DFT results

GGA-PBEsol run on PRe₃ [I4̄2m] finished: crystal density = 17.77 g cm⁻³, average nearest-neighbour interatomic distance = 2.411 Å, lattice parameter a = 9.502 Å, unit-cell edge length c = 4.882 Å, first-shell ⟨d⟩ at the Re site = 2.815 Å
GGA-PBE run on Bi₃Pb [Cm] finished: crystal density = 9.691 g cm⁻³, average nearest-neighbour interatomic distance = 3.124 Å, lattice parameter a = 8.237 Å, lattice constant b = 4.448 Å, unit-cell edge length c = 8.074 Å, conventional-cell β = 104.9 degrees
LDA run on B2 MnPt [Pm3̄m] (remark: not the ground state) finished: crystal density = 14.77 g cm⁻³, average nearest-neighbour interatomic distance = 2.633 Å, lattice parameter a = 3.041 Å, mean distance d_avg of the 8 nearest atoms from the Pt site = 2.633 Å
GGA-PBEsol run on Sn2BiTaO6 [Fm-3m] finished: crystal density = 7.879 g cm⁻³, average nearest-neighbour interatomic distance = 2.207 Å, lattice parameter a = 8.480 Å, mean distance d_avg of the 6 nearest atoms from the Bi site = 2.270 Å
GGA-PBE run on Bi₂Co₃P₂ [C2/m] finished: crystal density = 8.823 g cm⁻³, average nearest-neighbour interatomic distance = 2.333 Å, lattice parameter a = 10.58 Å, lattice constant b = 8.008 Å, unit-cell edge length c = 7.711 Å, conventional-cell β = 130.8 degrees
GGA-PBE run on MnNiO₄Pd₂ [C2/m] finished: crystal density = 7.216 g cm⁻³, average nearest-neighbour interatomic distance = 1.961 Å, lattice parameter a = 12.25 Å, lattice constant b = 2.910 Å, unit-cell edge length c = 5.096 Å, conventional-cell β = 98.40 degrees
GGA-PBE run on Br₃NiRb [P6₃/mmc] finished: crystal density = 4.160 g cm⁻³, average nearest-neighbour interatomic distance = 2.801 Å, lattice parameter a = 7.489 Å, unit-cell edge length c = 6.310 Å, mean distance d_avg of the 2 nearest atoms from the Br site = 2.564 Å [experiment: a = 7.268, c = 6.208 Å (2H-BaNiO3 type)]
GGA-PBE run on BaTiSe3 [Amm2] finished: crystal density = 5.233 g cm⁻³, average nearest-neighbour interatomic distance = 2.631 Å, lattice parameter a = 4.988 Å, lattice constant b = 7.221 Å, unit-cell edge length c = 7.437 Å, first-shell ⟨d⟩ at the Se site = 2.472 Å
GGA-PBEsol run on C₆GeSi₅ [P31m] finished: crystal density = 3.723 g cm⁻³, average nearest-neighbour interatomic distance = 1.891 Å, lattice parameter a = 5.370 Å, unit-cell edge length c = 5.093 Å, mean distance d_avg of the 4 nearest atoms from the Ge site = 1.969 Å
GGA-PBEsol run on CoSi₈W₃ [Immm] finished: crystal density = 8.853 g cm⁻³, average nearest-neighbour interatomic distance = 2.537 Å, lattice parameter a = 4.510 Å, lattice constant b = 7.722 Å, unit-cell edge length c = 8.995 Å, mean distance d_avg of the 10 nearest atoms from the Co site = 2.552 Å
GGA-PBE run on Pb₂Se₃Sn₂Te [Pmmm] finished: crystal density = 6.965 g cm⁻³, average nearest-neighbour interatomic distance = 3.082 Å, lattice parameter a = 4.398 Å, lattice constant b = 6.261 Å, unit-cell edge length c = 8.800 Å, mean distance d_avg of the 6 nearest atoms from the Pb site = 3.117 Å
GGA-PBEsol run on Sc₂Se₂Te₂Zn [C2] finished: crystal density = 4.474 g cm⁻³, average nearest-neighbour interatomic distance = 2.549 Å, lattice parameter a = 8.389 Å, lattice constant b = 11.87 Å, unit-cell edge length c = 5.758 Å, conventional-cell β = 132.6 degrees